PtTa₂Te₆ in C2/m by r2SCAN+rVV10 → crystal density 8.875 g cm⁻³, mean distance to the closest neighbouring atom 2.712 angstrom, unit-cell edge length a 13.69 angstrom, unit cell dimension b 3.599 angstrom, c-axis length 11.29 angstrom, interaxial angle β in the conventional cell 117.1 deg
Sr₂Na₄Se₃S in Cm by PBEsol → crystal density 3.371 g cm⁻³, mean distance to the closest neighbouring atom 2.862 angstrom, unit-cell edge length a 16.75 angstrom, unit cell dimension b 4.540 angstrom, c-axis length 7.866 angstrom, interaxial angle β in the conventional cell 118.0 deg
Zn₄In₄Ga₃Ge in P1 by PBEsol → crystal density 7.137 g cm⁻³, mean distance to the closest neighbouring atom 2.651 angstrom, unit-cell edge length a 5.247 angstrom, unit cell dimension b 6.345 angstrom, c-axis length 7.740 angstrom, avg. distance from Ga to its 4 NNs 2.676 angstrom
Li₂Al₂Se₃S in C2 by HSE06 → crystal density 3.146 g cm⁻³, mean distance to the closest neighbouring atom 2.360 angstrom, unit-cell edge length a 12.01 angstrom, unit cell dimension b 5.818 angstrom, c-axis length 5.760 angstrom, interaxial angle β in the conventional cell 117.9 deg
Mn2Sn3Pb in Fmm2 by PBEsol → crystal density 9.546 g cm⁻³, mean distance to the closest neighbouring atom 2.763 angstrom, unit-cell edge length a 5.393 angstrom, unit cell dimension b 9.379 angstrom, c-axis length 9.260 angstrom, avg. distance from Sn to its 15 NNs 3.221 angstrom
HfTi₃Mn₃Ir in Pmmm by PBEsol → crystal density 10.22 g cm⁻³, mean distance to the closest neighbouring atom 2.573 angstrom, unit-cell edge length a 3.013 angstrom, unit cell dimension b 4.309 angstrom, c-axis length 8.500 angstrom, avg. distance from Hf to its 8 NNs 2.649 angstrom
Zr2TiNi4Ge4 in Immm by r2SCAN → crystal density 7.814 g cm⁻³, mean distance to the closest neighbouring atom 2.470 angstrom, unit-cell edge length a 3.905 angstrom, unit cell dimension b 6.411 angstrom, c-axis length 12.83 angstrom, avg. distance from Zr to its 6 NNs 2.808 angstrom
magnesium orthogermanate (Mg₂GeO₄) in R3̄ by r2SCAN → crystal density 3.298 g cm⁻³, mean distance to the closest neighbouring atom 1.808 angstrom, unit-cell edge length a 14.23 angstrom, c-axis length 9.577 angstrom, avg. distance from Mg to its 4 NNs 1.956 angstrom; vs observed: Mg2GeO4 (olivine, Pnma): density = 4.018 g/cm³ (298 K)
Mg₄Zn₄TeSe₇ in Pm by HSE06 → crystal density 4.242 g cm⁻³, mean distance to the closest neighbouring atom 2.509 angstrom, unit-cell edge length a 6.790 angstrom, unit cell dimension b 8.336 angstrom, c-axis length 7.187 angstrom, interaxial angle β in the conventional cell 90.12 deg
ZrTiTaGe2 in Cmmm by r2SCAN → crystal density 8.957 g cm⁻³, mean distance to the closest neighbouring atom 2.608 angstrom, unit-cell edge length a 9.635 angstrom, unit cell dimension b 9.830 angstrom, c-axis length 3.643 angstrom, avg. distance from Ti to its 6 NNs 2.693 angstrom
Cu₂MgZnP₄O₁₄ in C2 by HSE06 → crystal density 3.922 g cm⁻³, mean distance to the closest neighbouring atom 1.601 angstrom, unit-cell edge length a 9.559 angstrom, unit cell dimension b 8.209 angstrom, c-axis length 6.700 angstrom, interaxial angle β in the conventional cell 114.6 deg
NaLiTeF6 in P312 by PBEsol → crystal density 3.716 g cm⁻³, c-axis length 4.507 angstrom, avg. distance from Li to its 6 NNs 2.162 angstrom, avg. distance from Na to its 6 NNs 2.273 angstrom